* BaMg₂Ag₄ (110) surface (I4/mmm, no. 139), Ag termination above 2 Mg and, on the other side, BaAg₂ termination above Ag: DFT-r2SCAN surface energy γ̄ (mean of top and bottom surfaces) 0.71 J m⁻², mean tensile surface stress τ (in-plane average) 0.8 N/m
* ZnGeAsP (101̄1) surface (R3m, no. 160), half a layer of Zn termination above As and, on the other side, half a layer of Zn termination above P: DFT-r2SCAN surface energy γ̄ (mean of top and bottom surfaces) 0.97 J m⁻², mean tensile surface stress τ (in-plane average) 0.9 N/m
* D8m V₅Si₃ (110) surface, 2 Si termination above 2 V and, on the other side, 2 V termination above Si: DFT-r2SCAN surface energy γ̄ (mean of top and bottom surfaces) 2.77 J m⁻², mean tensile surface stress τ (in-plane average) 2.8 N/m
* Ta3B4 (Immm), (011) surface, ending in half a plane of Ta over B and, on the other side, ending in half a plane of Ta over Ta and Ta: DFT-r2SCAN surface energy γ̄ (mean of top and bottom surfaces) 3.82 J m⁻², mean tensile surface stress τ (in-plane average) 3.4 N/m
* Sc3Zn3O (Fd-3m), (110) surface, ending in Zn over 2 Sc and, on the other side, ending in Sc2Zn3O over Zn: DFT-r2SCAN surface energy γ̄ (mean of top and bottom surfaces) 1.56 J m⁻², mean tensile surface stress τ (in-plane average) 1.2 N/m
* La2CuSbS6 (P21/c), (001) surface, ending in La2S2 over 2 S and, on the other side, ending in 2 S over CuSb: DFT-r2SCAN surface energy γ̄ (mean of top and bottom surfaces) 0.55 J m⁻², mean tensile surface stress τ (in-plane average) 0.0 N/m
* SmPt2Si2 (P4/nmm), (001) surface, ending in half a plane of Sm over Pt and, on the other side, ending in half a plane of Sm over Si: DFT-r2SCAN surface energy γ̄ (mean of top and bottom surfaces) 1.83 J m⁻², mean tensile surface stress τ (in-plane average) 0.5 N/m
* LaZnGa (P63/mmc), (10-10) surface, ending in 2 La over ZnGa and, on the other side, ending in ZnGa over ZnGa: DFT-r2SCAN surface energy γ̄ (mean of top and bottom surfaces) 1.38 J m⁻², mean tensile surface stress τ (in-plane average) 0.3 N/m
* ScZr₂Ru₃ (100) surface (P4/mmm, no. 123), ScZr₂ termination above 3 Ru and, on the other side, 3 Ru termination above ScZr₂: DFT-r2SCAN surface energy γ̄ (mean of top and bottom surfaces) 2.84 J m⁻², mean tensile surface stress τ (in-plane average) 1.2 N/m
* Mg₃ZnO₄ (010) surface (Pmmm, no. 47), MgZnO₂ termination above Mg₂O₂ and, on the other side, Mg₂O₂ termination above MgZnO₂: DFT-r2SCAN surface energy γ̄ (mean of top and bottom surfaces) 1.03 J m⁻², offset of the empty surface band minimum below the bulk CBM 0.64 eV, mean tensile surface stress τ (in-plane average) 3.7 N/m
* LaY₇O₁₂ (110) surface (C2/c, no. 15), YO₂ termination above O and, on the other side, YO₂ termination above Y₂O₂, YO₂ and O: DFT-r2SCAN surface energy γ̄ (mean of top and bottom surfaces) 1.22 J m⁻², energy of filled surface states above the top of the valence band 0.24 eV, offset of the empty surface band minimum below the bulk CBM 0.87 eV, mean tensile surface stress τ (in-plane average) 0.5 N/m
* Sr₄ZnIn₃ (100) surface (P4/mmm, no. 123), half a layer of Sr termination above ZnIn₃: DFT-r2SCAN surface energy γ̄ (mean of top and bottom surfaces) 0.84 J m⁻², mean tensile surface stress τ (in-plane average) 0.4 N/m
* Hf₃Si₂ (100) surface (P4/mbm, no. 127), Hf termination above Si and, on the other side, Si termination above Hf: DFT-r2SCAN surface energy γ̄ (mean of top and bottom surfaces) 2.32 J m⁻², mean tensile surface stress τ (in-plane average) 1.9 N/m
* LaMnCoGe₂ (103) surface (I4̄m2, no. 119), Mn termination above Ge and, on the other side, Co termination above Ge: DFT-r2SCAN surface energy γ̄ (mean of top and bottom surfaces) 1.11 J m⁻², mean tensile surface stress τ (in-plane average) 0.4 N/m
* SrCu₂GeS₄ (101̄0) surface (P3₂21, no. 154), S termination above Ge and, on the other side, S termination above Cu: DFT-r2SCAN surface energy γ̄ (mean of top and bottom surfaces) 0.60 J m⁻², offset of the empty surface band minimum below the bulk CBM 0.17 eV, mean tensile surface stress τ (in-plane average) 0.2 N/m
* BaAu₅ (112̄1) surface (P6/mmm, no. 191), BaAu₄ termination above Au and, on the other side, Au termination above BaAu₄: DFT-r2SCAN surface energy γ̄ (mean of top and bottom surfaces) 0.71 J m⁻², mean tensile surface stress τ (in-plane average) 1.6 N/m
* pyrochlore Ca₂Ir₂O₇ (100) surface, 2 O (out of 5 O) termination above O and, on the other side, 3 O (out of 5 O) termination above O: DFT-r2SCAN surface energy γ̄ (mean of top and bottom surfaces) 1.87 J m⁻², mean tensile surface stress τ (in-plane average) 0.0 N/m
* CaLa3O4Se3 (Amm2), (100) surface, ending in LaO over Se and, on the other side, ending in LaOSe over LaO: DFT-r2SCAN surface energy γ̄ (mean of top and bottom surfaces) 0.67 J m⁻², mean tensile surface stress τ (in-plane average) 0.8 N/m
* Zr4Ir2N (Fd-3m), (110) surface, ending in Zr3Ir2N over Zr2Ir and, on the other side, ending in Zr2Ir over ZrN: DFT-r2SCAN surface energy γ̄ (mean of top and bottom surfaces) 2.16 J m⁻², mean tensile surface stress τ (in-plane average) 1.4 N/m
* monoclinic Pt₃Si (001) surface, 2 Pt termination above Pt and, on the other side, Pt termination above Si: DFT-r2SCAN surface energy γ̄ (mean of top and bottom surfaces) 1.90 J m⁻², mean tensile surface stress τ (in-plane average) 2.5 N/m
* Zn₂SnGeN₄ (110) surface (I4̄, no. 82), ZnGeN₂ termination above N and, on the other side, N termination above ZnSn: DFT-r2SCAN surface energy γ̄ (mean of top and bottom surfaces) 1.79 J m⁻², energy of filled surface states above the top of the valence band 0.22 eV, mean tensile surface stress τ (in-plane average) -0.2 N/m
* Sc₄Mg₃Hf (100) surface (P4/mmm, no. 123), 4 Sc termination above Mg₃Hf and, on the other side, Mg₃Hf termination above 4 Sc: DFT-r2SCAN surface energy γ̄ (mean of top and bottom surfaces) 1.38 J m⁻², mean tensile surface stress τ (in-plane average) 1.1 N/m
* Ba₁₂FeSi₃S₂₀ (100) surface (Pm, no. 6), S termination above Si (out of SiS₂), 3 S (out of SiS₃) and Ba and, on the other side, S termination above Si (out of SiS₃), 2 S (out of SiS₂), S and Ba: r2SCAN+rVV10 surface energy γ̄ (mean of top and bottom surfaces) 0.76 J m⁻², mean tensile surface stress τ (in-plane average) -0.1 N/m
* MgAg₂Zn (100) surface (Fm3̄m, no. 225), half a layer of MgZn termination above 2 Ag: DFT-r2SCAN surface energy γ̄ (mean of top and bottom surfaces) 1.16 J m⁻², mean tensile surface stress τ (in-plane average) 1.2 N/m
* MgCd₂ZnTe₄ (102) surface (I4̄, no. 82), Te termination above MgCd₂ZnTe₃ and, on the other side, MgCd₂ZnTe₃ termination above Te: r2SCAN+rVV10 surface energy γ̄ (mean of top and bottom surfaces) 0.41 J m⁻², mean tensile surface stress τ (in-plane average) 0.2 N/m
* SrIrIn₄ (101) surface (Pmma, no. 51), In termination above Sr and, on the other side, Sr termination above In: DFT-r2SCAN surface energy γ̄ (mean of top and bottom surfaces) 0.91 J m⁻², mean tensile surface stress τ (in-plane average) 0.8 N/m
* La6SiP4 (Cmcm), (001) surface, ending in La over P and, on the other side, ending in LaSi over La: r2SCAN+rVV10 surface energy γ̄ (mean of top and bottom surfaces) 0.94 J m⁻², mean tensile surface stress τ (in-plane average) 0.0 N/m
* MgTiZn₂ (100) surface (P4/mmm, no. 123), TiZn termination above MgZn and, on the other side, MgZn termination above TiZn: DFT-r2SCAN surface energy γ̄ (mean of top and bottom surfaces) 1.47 J m⁻², mean tensile surface stress τ (in-plane average) 1.4 N/m
* YMg10Ag2 (Fmmm), (010) surface, ending in 2 Ag over 2 Mg and, on the other side, ending in 2 Mg over 2 Mg and YMg2: DFT-r2SCAN surface energy γ̄ (mean of top and bottom surfaces) 0.97 J m⁻², mean tensile surface stress τ (in-plane average) -0.1 N/m
* Au₂HfAl (111) surface (Fm3̄m, no. 225), Al termination above Au and, on the other side, Au termination above Hf: DFT-r2SCAN surface energy γ̄ (mean of top and bottom surfaces) 1.27 J m⁻², mean tensile surface stress τ (in-plane average) 3.0 N/m
* LaRu2RhB2 (Cmmm), (010) surface, ending in LaRh over B and, on the other side, ending in B over 2 Ru: DFT-r2SCAN surface energy γ̄ (mean of top and bottom surfaces) 2.06 J m⁻², mean tensile surface stress τ (in-plane average) 0.9 N/m
* Y₂Pt₂In (100) surface (P4/mbm, no. 127), In termination above Pt and, on the other side, Pt termination above Y: DFT-r2SCAN surface energy γ̄ (mean of top and bottom surfaces) 1.29 J m⁻², mean tensile surface stress τ (in-plane average) 0.7 N/m